Calculated properties

Bi$_{2}$Pd$_{5}$ (20-1) (space group C2/m)
functional: RPBE
E$_{ads}$(H) from RPBE: -0.33 eV
E$_{ads}$(O) from RPBE: 1.92 eV
RPBE adsorption energy difference E$_{ads}$(H) − E$_{ads}$(O): -2.25 eV

Hf2TcOs (space group Fm-3m), (111) surface
functional: r2SCAN meta-GGA
E$_{vac}$ − E$_{F}$: 3.68 eV

Sn$_{2}$Ni$_{2}$Sm (111) (space group P4/nmm), non-spin-polarized
functional: r2SCAN meta-GGA
surface energy γ: 1.29 J/m2

ZrRh (space group Cmcm), (131) surface
functional: r2SCAN meta-GGA
E$_{vac}$ − E$_{F}$: 3.98 eV

Al$_{4}$Fe$_{3}$Mn$_{2}$ (space group R-3), non-spin-polarized
functional: r2SCAN meta-GGA
density: 6.18 g/cm^3
cohesive energy of the solid: 3.81 eV/atom
electronic DOS g(E$_{F}$): 1.377 per eV per atom

Bi$_{2}$Pb$_{2}$Te$_{5}$ (space group P-3m1)
functional: HSE06+D3
theoretical minimum direct band gap: 0.81 eV
theoretical E$_{g}$ (with SOC): 0.14 eV
density: 8.37 g/cm^3
energy relative to competing phases: 4 meV/atom
lab value: Bi2Pb2Te5 (Pb2Bi2Se5 type, P-3m1): density 8.1 g/cm³ (film, from lattice parameters, electron diffraction)

AlLa$_{3}$C$_{3}$ (space group Pmma)
functional: r²SCAN+rVV10
volume: 21.7 Å3/atom

FeY$_{11}$F$_{36}$ (space group P1)
functional: r2SCAN meta-GGA
remark: the magnetic order is undecided
maximum local magnetic moment: 4.01 Bohr magnetons
spontaneous magnetization: 0.11 T
magnetic energy difference ΔE = E$_{other}$ − E$_{FM}$ (lowest-energy other order): 0.0 meV per magnetic atom